Calculated properties

HSE06 on r2SCAN geometries predicts that an O atom (bonded to 3 In and 1 Zn; 2.23 Å from the defect) at an O vacancy (charge +2; the missing O was bonded to 2 In and 2 Zn; nearest metals Zn at 2.2 Å, In at 2.3 Å, In at 2.4 Å, Zn at 2.5 Å and Zn at 3.4 Å) in amorphous InGaZnO4 (remark: such values missed their lab check; a learned potential made the glass) has a ¹⁷O NMR quadrupolar coupling parameter C_Q of 3.79 MHz.